Computed values

r2SCAN run on Ca6CBi2 (P-3m1), (10-11) surface finished: work function = 2.96 eV
r²SCAN+rVV10 run on Cs2CdSnTe4 (cesium cadmium tin telluride) (Fddd) finished: energy of formation = -0.81 eV/atom
r²SCAN+U run on NiMo(BO3)2 (R-3), temperature: 300 (remark: without scattering by spins) finished: lattice thermal conductivity in its best direction at 300 K by the Boltzmann equation in r2SCAN+U = 18.58 W/(m K), mean lattice thermal conductivity with one isotope of each element at 300 K by the Boltzmann equation in r2SCAN+U = 18.08 W/(m K), lattice thermal conductivity along a at 300 K by the Boltzmann equation in r2SCAN+U = 18.58 W/(m K), lattice thermal conductivity along b at 300 K by the Boltzmann equation in r2SCAN+U = 18.58 W/(m K), lattice thermal conductivity along c at 300 K by the Boltzmann equation in r2SCAN+U = 14.94 W/(m K)
r2SCAN run on NiZnSi (nickel zinc silicide) (P4/nmm) finished: bulk modulus = 133 GPa